First-principles data

r2SCAN+rVV10 predicts that wz-AlN:Be,Ti with 4.17% Be and 4.17% Ti as percentages of all cation sites (0 GPa, Al44Be2Ti2N48 quasirandom supercell, single configuration, one polar domain) has a clamped-ion piezoelectric constant e33 of -0.49 C/m², an internal-strain part of the piezoelectric constant e33 of 2.04 C/m² and a clamped-ion elastic constant C33 of 464 GPa.

r2SCAN+rVV10 gives Pca2₁ Hf0.5Zr0.5O2 with Mg on 3.12% and Ta on 6.25% of the cation sites (zero stress, single Zr15Hf14Ta2MgO64 SQS, single domain, axis 1 ∥ long axis, axis 3 ∥ P (fluorite reference)) a clamped-ion piezoelectric constant e33 of 0.63 C/m², an internal-strain part of the piezoelectric constant e33 of -2.16 C/m² and a clamped-ion elastic constant C33 of 441 GPa.

r2SCAN+rVV10 predicts that polar orthorhombic (Pca21) HfO2 with S on 3.12% of the anion sites (stress-free, Hf32O62S2 cell, single domain, axis 1 the long one and 3 along the polarization as counted from fluorite) has a clamped-ion piezoelectric constant e33 of 0.57 C/m², an internal-strain part of the piezoelectric constant e33 of -2.10 C/m² and a clamped-ion elastic constant C33 of 428 GPa.

r2SCAN+rVV10 gives HfO2 (polar orthorhombic, No. 29) doped with La on 3.12% of cation sites and H on 1.56% of anion sites (zero stress, single Hf31LaO63H SQS, single domain, axis 1 ∥ long axis, axis 3 ∥ P (fluorite reference)) a clamped-ion piezoelectric constant e33 of 0.60 C/m², an internal-strain part of the piezoelectric constant e33 of -2.03 C/m² and a clamped-ion elastic constant C33 of 444 GPa.

r2SCAN+rVV10 gives polar orthorhombic (Pca21) HfO2 with Lu on 6.25% of the cation sites and compensating vacancies on 1.56% of the O sites ((111) film at 0% biaxial strain, one quasi-random Hf30Lu2O63 cell, single domain, axis 1 the long one and 3 along the polarization as counted from fluorite) a clamped-ion piezoelectric constant e33 of 0.58 C/m², an internal-strain part of the piezoelectric constant e33 of -1.80 C/m² and a clamped-ion elastic constant C33 of 445 GPa.